{"formula": "O-vacancy defect in low-density a-InGaZnO4 (5.53 g cm⁻³)", "case": "realization no. 3 of the 168-atom cell", "xc": "HSE06 (relaxed in HSE06) + transition-state theory with r2SCAN prefactors", "remark": "a learned potential made the glass; not checked against measurements; corrected for the glass's own relaxation", "log10 of the Arrhenius prefactor of the diffusivity in cm²/s for charge +2 between 100 and 400 °C": -1.6}